a-In–Ga–Zn–O with cation ratio In:Ga:Zn = 1:3:6, Zn atom (with a share of the trapped electrons; neighbours O at 1.98 and 2.07 Å; H at 1.69 Å; nearest metal Ga at 2.58 Å; 1.67 Å from the defect) at an O vacancy with one H 2.9 Å away (charge -1; as H on metal; the missing O was bonded to 1 Ga and 3 Zn; the metals nearest to the vacant site are Zn at 1.7 Å, Ga at 1.7 Å, Zn at 1.7 Å, Zn at 2.6 Å and Zn at 2.9 Å) by r²SCAN (remark: a learned potential made the glass; metals trap two of the electrons, and in HSE06 such forms are almost never as stable as charge +1) → Δns in the atomic sphere relative to the same atom without the defect 0.07
amorphous ternary oxide containing indium and gallium in a mole ratio of 1 to 2, Ga atom (with a share of the trapped electrons; neighbours O at 1.84, 1.84 and 1.99 Å; nearest metal In at 2.54 Å; 4.52 Å from the defect) at interstitial H (charge -1; as a hydroxyl; nearest metals Ga at 2.5 Å, In at 2.7 Å, Ga at 3.1 Å, In at 3.2 Å and Ga at 3.2 Å) by r²SCAN (remark: a learned potential made the glass; the structure isn't a minimum in HSE06; metals trap two of the electrons, and in HSE06 such forms are almost never as stable as charge +1; includes a lasting rearrangement of the glass) → Δns in the atomic sphere relative to the same atom without the defect 0.10
low-density a-InGaZnO4 model with ρ = 4.75 g·cm⁻³, In atom (with a share of the trapped electrons; neighbours O at 2.12, 2.13, 2.25, 2.28 and 2.37 Å; nearest metal In at 2.80 Å; 2.38 Å from the defect) at an O vacancy with one H 3.0 Å away (charge -1; as H on metal; the missing O was bonded to 2 In and 1 Zn; the metals nearest to the vacant site are In at 1.4 Å, In at 2.4 Å, Zn at 2.6 Å, Ga at 3.1 Å and In at 3.7 Å) by r²SCAN (remark: a learned potential made the glass; metals trap two of the electrons, and in HSE06 such forms are almost never as stable as charge +1) → Δns in the atomic sphere relative to the same atom without the defect 0.07